PBEsol gives an AuCa<sub>7</sub>O<sub>16</sub>(0 1 1) slab (P1) a surface energy per unit area of 0.58 J m⁻². the study of a defect (r2SCAN, against HSE06's band edges) gives a Co<sub>i</sub> center in N<sub>3</sub>TaZn<sub>2</sub> (Cmc2<sub>1</sub>) a mid-gap defect formation energy in the most favourable chemical-potential limit of 3.16 eV and a midgap interstitial formation energy E<sub>form</sub> relative to the elemental phase of 2.51 eV. r2SCAN predicts that Al<sub>23</sub>BiCa<sub>16</sub>O<sub>52</sub> (I-4) has a heat of formation of -3.21 eV atom⁻¹. r2SCAN predicts that a Ce<sub>3</sub>GeIn<sub>4</sub>(2 1 1) slab (I4/mcm) has a ΔE<sub>ads</sub> of undissociated NH<sub>3</sub> at the r²SCAN level of -1.00 eV. r2SCAN gives BBaBiO<sub>4</sub> (Pnma) a heat of formation of -2.40 eV atom⁻¹. r2SCAN+U gives the (10-10) surface of Ga4V2O9 (P-3c1) a surface energy per unit area of 1.55 J m⁻². r2SCAN predicts that AlLaZn (C2/m) has a net magnetic moment μ of 0.00 Bohr magnetons per atom. r2SCAN gives an As<sub>6</sub>Re<sub>4</sub>Se<sub>3</sub>(01-12) slab (R3m) a meta-GGA (r2SCAN) adsorption energy for *H of -0.32 eV.